DFT results

Formula  Space group  Functional  Enthalpy of formation [eV per atom]
SrCaMoTe4  P2/m  DFT (r2SCAN)  -1.22
Bi1 Cs2 Cu3 S4  #12  r²SCANh  -0.73